Calculated properties

Task: estimate the rev-vdW-DF2 result for the reaction Ru(C6H6)(chd)(g) + 3 [AlH(CH3)2]2(g) → RuAl6(s) + 2 C6H6(g) + H2(g) + 6 CH3(g) + 6 CH4(g) (chd: 1,3-cyclohexadiene) (remark: this method missed its lab check, putting depositions too far uphill).
Answer: ΔE_elec of reaction 5.40 eV, Gibbs free energy change at 200 °C for gaseous reactants and products each at 1 bar -1.50 eV, Gibbs free energy change at 300 °C for gaseous reactants and products each at 1 bar -2.84 eV and Gibbs free energy change at 400 °C for gaseous reactants and products each at 1 bar -4.16 eV

Task: estimate the r²SCAN result for interstitial H near the interface of GeO2 on Ge(111) (2.2 Å into the amorphous GeO2 from interface 1, bonded to 1 O at charge +1, bonded to 1 O at charge -1, Fermi level at the VBM of Ge, against H2 molecules) (remark: one site in one model; the H stays a proton, with its electrons on the stack's own atoms; not checked against measurements).
Answer: defect formation energy in charge state 0 0.52 eV